Computed values

Pt3V(100) (P21/m) (9.4 Å thick film) was studied in r2SCAN+rVV10, where its computed band gap equals 0.0 eV. The (11-20) surface of AuCrTe2 (R-3m) (7.9 Å film) was studied in AM05, where its workfunction equals 4.8 eV. Within PBEsol, a neutral missing Sn atom (VSn) in L12 Ni3Sn (simulation box of 32 atoms) is found to have a N(E) within ~0.4 eV of EF of 1.113 states/eV per atom, a spin polarisation near the Fermi level of -15.23 %, a total spin moment ms of the cell of 2.927 μB and a highest spin moment of any atom of 0.179 μB. Within HISS, Pd2PtTe6(11-20) (R-3) (10.5 Å thick film) is found to have a computed band gap of 0.0 eV.